According to r2SCAN, FeRuScTa (P4mm, #99) (remark: doubtful: it includes the strain energy of another functional's geometry) has a formation energy of -0.33 eV/atom.
According to LDA, AlAsInP (Pmm2, #25) has a formation energy of -0.37 eV/atom.
At the WC level, IMgPZn (Pm, #6) (3 + 3 superlattice) (remark: doubtful: it includes the strain energy of another functional's geometry) shows a formation energy of -0.45 eV/atom.
At the PBEsol level, MnCrRhCo (P4/nmm) (1 + 1 superlattice) shows a magnetic moment of 1.74 μB/atom.
At the r2SCAN level, Pb2SSe3Sn2 (Pm, #6) (2 + 2 superlattice) (remark: doubtful: it includes the strain energy of another functional's geometry) shows a formation energy of -0.54 eV/atom.
According to rev-vdW-DF2, a two-dimensional structure of SSeTi has a computed band gap of 0.00 eV.
At the WC level, BaO6SrZr2 (P4/mmm, #123) (remark: doubtful: it includes the strain energy of another functional's geometry) shows a formation energy of -3.48 eV/atom.
According to LDA, a sheet of CdBr2 (two layers, parallel, Br over Br) has a computed smallest direct gap of 3.033 eV.